DFT results

ZnTe (F-43m); r²SCANh; computed bandgap: 2.50 eV; vs experimental value: band gap = 2.26 eV (bulk)
AlFeLa2O6 (Fm-3m), 7.5 GPa; hybrid DFT (HSE06); net magnetic moment μ: 0.10 Bohr magnetons per atom
Cd3SiO5 (P4/nmm), -0.5% biaxial strain in the (001) plane; DFT (PBEsol); average volume per atom: 12.9 Å3/atom
ordered KCl0.5Br0.5 (R-3m); r²SCAN+D3(BJ) (remark: doubtful); hole conductivity effective mass (directional harmonic mean): 1.754 m_0
SrMg2N2 (P4mm), -0.5% uniaxial strain along [100]; B3LYP; computed direct band gap: 2.870 eV
ordered GaP0.5Sb0.5 (P-4m2), +1.2% isotropic strain within the (001) plane; CHGNet 0.3.0+D3(BJ) (machine-learned potential); elastic strain energy: 0.607 meV/atom; half-trace of the in-plane stress tensor (compression negative): 0.328 GPa
sinoite (Si2N2O), uniaxial strain ∥ [100]: +1%; SCAN; hole conductivity effective mass (directional harmonic mean): 2.148 m_0
In3Ga2Al3N8 (P3m1), -2.4% uniaxial strain along [11-20]; DFT (PBE); elastic strain energy: 5.275 meV/atom; σ_uniaxial (tensile > 0): -5.435 GPa
Zn3Cd2MgO6 (Cm); DFT (r2SCAN); cell parameter a: 12.36 Å; unit cell dimension b: 3.342 Å; cell length c: 7.933 Å; density ρ: 5.656 g/cm³; mean nearest-neighbor separation: 2.009 Å; conventional unit-cell parameter β: 104.1 deg
Al3PAs2 (Imm2), +2% uniaxial strain along [100], other dimensions held; revPBE; computed bandgap: 1.53 eV
ordered Si1.5Ge0.5C (I-4m2); DFT-LDA (remark: without LO-TO splitting); top zone-centre optical mode: 745 cm⁻¹
WHfB (P3m1); DFT (PBEsol); D(E) averaged from about 0.2 eV below to about 0.2 eV above E_F: 0.779 states/eV per atom; average Fermi velocity: 3.357 10⁵ m/s